cubic HfMoCo$_4$ (F$\bar{4}$3m, no. 216) by DFT (LDA) → density of states within about 0.2 eV of the Fermi level 1.649 states/eV per atom
orthorhombic chromium monoboride by PBEsol+SOC → density of states within about 0.2 eV of the Fermi level 0.670 states/eV per atom
hexagonal RuRh$_3$ (P6$_3$/mmc, no. 194) by rSCAN → density of states within about 0.2 eV of the Fermi level 1.381 states/eV per atom
LaZnIn2 (P4/mmm) by DFT-PBEsol → density of states within about 0.2 eV of the Fermi level 0.435 states/eV per atom, mean Fermi velocity 6.442 10⁵ m/s, shear modulus (Hill average) 37.86 GPa, Young's modulus (Hill average) 93.88 GPa, elastic constant C11 100.9 GPa, elastic constant C12 36.49 GPa
SrCaAlGa (F-43m) by AM05 → density of states within about 0.2 eV of the Fermi level 0.548 states/eV per atom, mean Fermi velocity 5.307 10⁵ m/s
YbCo2 (Fd-3m), +1% biaxial strain in the (001) plane by DFT-PBEsol → density of states within about 0.2 eV of the Fermi level 1.848 states/eV per atom, spin polarisation near the Fermi level -78.09 %, largest spin moment on one atom 1.370 μB, energy relative to the unstrained cell 1.154 meV/atom, mean in-plane stress, positive in tension 1.352 GPa
tetragonal Mg$_3$TiPd$_4$ (P4/mmm, no. 123) by mBEEF (remark: doubtful) → density of states within about 0.2 eV of the Fermi level 0.475 states/eV per atom
Cu2Al7 (P-31m) by DFT-PBEsol (remark: doubtful) → density of states within about 0.2 eV of the Fermi level 0.329 states/eV per atom